Computed values

According to r2SCAN+rVV10, Zn(OH)2·H2O (space group Pc) has a mean atomic volume of 7.6 Å³ per atom. At the r2SCAN+U level, spinel CdCr2O4 (space group Fd-3m) shows a maximum atomic magnetic moment μ_max of 2.50 μB, a magnetic polarization J of 0.87 T and an energy gain of the FM state over the most stable alternative spin configuration of 2 meV per magnetic atom. At the HSE06 hybrid DFT level, Sr2TaSbO6 (space group I4/m, tetragonal) shows a theoretical smallest direct gap of 2.71 eV. At the r2SCAN meta-GGA level, SrFeIO6 (space group P312, trigonal) shows a maximum atomic magnetic moment μ_max of 3.93 μB, a magnetic polarization J of 0.00 T and an energy gain of the FM state over the most stable alternative spin configuration of -8 meV per magnetic atom. According to r2SCAN meta-GGA, CaY2Co2Ni7 (space group R-3m) has a net spin moment of 0.44 Bohr magnetons per atom. At the PBE+U linear response, mean field level, NiAs-type MnSe (transition: Néel) shows a T_N^MFA (linear response) of 386 K. According to r2SCAN meta-GGA, Mn2TiAl (space group Fm-3m) has an E_f of -0.30 eV per atom. According to r2SCAN+rVV10, CsRb2GaO3 (space group C2/m, monoclinic) has a theoretical smallest direct gap of 3.25 eV. According to DFT (PBE), LuOI (space group P4/nmm, tetragonal) has a net spin moment of 0.00 Bohr magnetons per atom. At the an optimally tuned hybrid (PBE-based) level, TlBi2O4I (space group P4/mmm, tetragonal) shows a SR exact-exchange weight from optimal tuning of 35.8 % and a Wannier spread Ω of the orbital used for tuning of 2.83 Å². According to r2SCAN+rVV10, clinopyroxene-type LiVO3 has a mean atomic volume of 11.4 Å³ per atom. At the r2SCAN meta-GGA level, Y2CoMnO6 (space group P21/c) shows a mean atomic volume of 10.9 Å³ per atom.